Computed values

amorphous In-Ga-Zn-O (In:Ga:Zn = 2:1:2), O atom (bonded to 3 In at 2.02 to 2.18 Å), defect-free, quenched sample 3 by DFT (r2SCAN) (remark: such values missed their lab check; a learned potential made the glass) → quadrupole coupling C_Q of ¹⁷O 5.49 MHz, field-gradient asymmetry η 0.56
a-InGaZnO4, O atom (bonded to 2 In and 1 Ga; to 1 In and 2 Ga without the defect; 1.87 Å from the defect) at an O vacancy (charge +2; the missing O was bonded to 3 In and 1 Ga; nearest metals In at 2.2 Å, Ga at 2.2 Å, In at 2.4 Å, In at 2.9 Å and Zn at 3.5 Å) by HSE06 on r²SCAN geometries (remark: such values missed their lab check; a learned potential made the glass) → quadrupole coupling C_Q of ¹⁷O 4.71 MHz
gas-phase reaction SiI2(CH3)2 → SiI2CH3 + CH3 by a collision-limit estimate on CCSD(T)//PBE0-D3(BJ) with Lindemann falloff (remark: not checked against measurements) → log10 of an upper bound on the rate constant in s⁻¹ (300 °C, in 100 Pa of N2) -14.7
bare monoclinic HfO2(-111), ordered monolayer of the thiol C11H24S (R-SH → RS* + H*, R = undecyl, H* on a surface anion), 4.58 molecules per nm², 2 per cell by rev-vdW-DF2 (remark: this kind of calculation missed its lab check; such changes were mostly too negative; protons moved, so the layer isn't quite the equation's product) → change in work function on coating (the step in the vacuum level, with no band bending) -0.82 eV
single gas-phase pair of neutral H and Au atoms, lowest electronic state found, relative to the separate atoms by scalar-relativistic Hartree-Fock (remark: not checked against measurements) → interaction energy (1.3 Å apart) -0.796 eV
loss of H from the side group of cyclo[C(C(CH2)(CH3))CHCHC(CH2)CHCH]* to the surface, giving cyclo[C(C(CH)(CH3))CHCHC(CH2)CHCH]* + H*, on Ru(0001) by RPBE//rev-vdW-DF2 → activation barrier from the adsorbed reactant 0.48 eV
gaseous WF4(OH), name: tetrafluoro(hydroxo)tungsten by ωB97X-D3(BJ) → Hirshfeld charge on the W atom 0.90 e, least positive Hirshfeld charge on one F atom -0.26 e, most positive Hirshfeld charge on one F atom -0.17 e, Hirshfeld charge on the hydroxo ligand -0.07 e, Hirshfeld spin population on the W atom 0.78, lowest Hirshfeld spin population on one F atom 0.01
gas-phase dissociative ionization e⁻ + Si(CH2Ph)(OMe)3 → Si(OMe)3 + CH2Ph⁺ + 2 e⁻ by PBE0-D3(BJ)//ωB97X-D3(BJ) (remark: not checked against measurements) → thermochemical threshold energy at 0 K 10.73 eV
amorphous In-Ga-Zn oxide (In:Ga:Zn = 1:1:4), O atom (bonded to 1 In, 1 Ga and 1 Zn; to 2 Ga and 1 Zn without the defect; 2.05 Å from the defect) at an O vacancy holding one H (charge +1; as H on metal; the missing O was bonded to 1 In, 1 Ga and 1 Zn; nearest metals In at 1.8 Å, Zn at 2.5 Å, Ga at 2.6 Å, In at 3.2 Å and Zn at 3.4 Å) by HSE06 on r²SCAN geometries (remark: such values missed their lab check; a learned potential made the glass) → quadrupole coupling C_Q of ¹⁷O -3.53 MHz
AlMe2Cl adsorbed on α-cristobalite SiO2(101) with 4.9 F per nm², coverage 0.61 per nm², intact by RPA@PBEsol//r²SCAN+rVV10 (remark: not checked against measurements; counts from the monomer, though the vapour can be largely dimers) → adsorption energy (negative if bound) -0.44 eV
otherwise H-saturated Si(001)(2×1) containing SB steps without rebonding, reaction Cl* + H* → HCl(g) (recombinative desorption) at two neighbouring atoms of a step's edge (Ge-Cl and Ge-H), 4.73 nm² cell by r²SCAN+rVV10 (remark: a state with two lone dangling bonds may have a lower, spin-polarized form; its electronic state is in doubt) → zero-point correction to the reaction energy (to the separated products) -0.06 eV
wurtzite Al0.67Sc0.33N doped with 16.7% B on the cation sites, (0001) film at -3% biaxial strain, one quasi-random Al24Sc16B8N48 cell by r²SCAN+rVV10 → effective coordination number of Al 4.0, mean bond length of Al 1.879 Å, effective coordination number of Sc 4.0, mean bond length of Sc 2.064 Å, effective coordination number of B 3.3, mean bond length of B 1.544 Å
bare Si(100), with buckled dimers (p(2×2)), Zr atom (bonded to 3 N and 5 C, and to Si of the surface) of intact adsorbed ZrCp(NMe2)3, coverage 0.85 per nm² by r²SCAN+rVV10 (remark: partly dissociated, with a bond stretched by over 18%) → shortest bond length Zr-N 2.10 Å, longest bond length Zr-N 2.47 Å, shortest bond length Zr-C 2.56 Å, longest bond length Zr-C 2.60 Å, bond length Zr-Si (to the surface) 3.10 Å, height above the adsorbate-free surface's top heavy atom 2.2 Å
Σ27 (115)[1-10] symmetric tilt grain boundary in rock-salt HfN by PBEsol + SOC + Landauer transport (remark: the same calculation in r2SCAN missed its lab check on pure metals' clean boundaries) → specific resistance 2.19 fΩ m², mean electron reflection probability 70.1 %, Landauer conductance per area 0.3200 ×10¹⁵ S/m²
2,2,6,6-tetramethyl-3,5-heptanedione (enol) adsorbed on TiN(111), with a full layer of NH in the places of the next N, coverage 0.68 per nm², intact by r²SCAN+rVV10 (remark: an idealized termination) → deformation energy of the surface 0.04 eV, deformation energy of the adsorbate 0.08 eV, interaction energy of the deformed adsorbate and surface -0.94 eV, nonlocal dispersion term of the adsorption energy -0.68 eV
dipolar dissociation (DD) channel e⁻ + WHF5 → H⁻ + [WF5]⁺ + e⁻ (gas phase) by B2GP-PLYP-D3(BJ)//ωB97X-D3(BJ) (remark: not checked against measurements) → thermochemical threshold energy at 0 K 10.43 eV
the gas-phase dissociative ionization e⁻ + Ru(allyl)I(CO) → Ru(allyl)I⁺ + CO + 2 e⁻ by PBE0-D3(BJ)//ωB97X-D3(BJ) (remark: not checked against measurements; a ground state's spin is unsure) → thermochemical threshold energy at 0 K 9.93 eV
gas-phase reaction MgMe2 + H2O → MgMe(OH) + CH4 by r²SCAN-D4//PBE0-D3(BJ) (remark: not checked against measurements) → reaction enthalpy at 298 K -142.0 kJ/mol
the gas-phase abstraction Ru(C6H6)(chd) + H → Ru(cyclo[CH2CHCHCHCHCH])(C6H6) + H2, chd: 1,3-cyclohexadiene by transition-state theory with Eckart tunneling on ωB97M-V//ωB97X-D3(BJ) (remark: not checked against measurements) → log10 of the reaction probability per collision (100 °C, high-pressure limit) -4.6, log10 of the reaction probability per collision (200 °C, high-pressure limit) -4.2, log10 of the reaction probability per collision (300 °C, high-pressure limit) -3.9, log10 of the reaction probability per collision (400 °C, high-pressure limit) -3.7
IrF6 on Ir(211) by optB88-vdW//rev-vdW-DF2 (remark: the same calculation in rev-vdW-DF2 missed its lab check; some starts fell apart, so it may be short-lived) → adsorption energy (negative if bound) -3.07 eV, formation energy (against Ir(s), HF(g) and H2(g)) 2.52 eV
H on S's site in free-standing monolayer 1T-SnS2 by r²SCAN+rVV10 (remark: not checked against measurements) → formation energy when neutral (from H2 gas and α-S) 2.23 eV
Chevrel-phase TlMo6S8, r2SCAN structure by PBEsol + Boltzmann transport with a constant mean free path (remark: the same calculation in r2SCAN missed its lab check) → apparent carrier density from the size of the mean Hall coefficient at 295 K 1.74 ×10²² cm⁻³, Hall mobility at 295 K per nm of mean free path 0.920 cm²/(V s)
polar orthorhombic HfO2 with Te substituting for 3.12% of the cations, stress-free, one quasi-random Hf31TeO64 cell, uniform polarization reversal with the polar and spacer layers swapping roles by HSE06 on r²SCAN+rVV10 geometries (remark: not checked against measurements; may be too low, as this method's own top may lie elsewhere) → switching barrier 43.9 meV per formula unit
NaCl-type AlN with Cr substituting 50% of the cations, stress-free, one quasi-random Al24Cr24N48 cell by HSE06 on r²SCAN+rVV10 geometries (remark: the same calculation in r2SCAN+rVV10 missed its lab check; a structure wasn't relaxed in its final electronic state; an electronic state is unsure; a structure has almost no gap, so the k-mesh may be too coarse; sensitive to the k-mesh or electronic state) → energy relative to the wurtzite phase -344.5 meV per formula unit